underdense amorphous InGaZnO4 of density 4.75 g/cm³, O atom (bonded to 2 In, 1 Ga and 1 Zn; 3.62 Å from the defect) at interstitial H (charge +1; as a hydroxyl; nearest metals In at 2.6 Å, In at 2.7 Å, Zn at 3.0 Å, Zn at 3.6 Å and Zn at 3.8 Å); LAK on r2SCAN geometries (remark: such values missed their lab check; a learned potential made the glass); oxygen-17 quadrupolar coupling C_Q: -4.01 MHz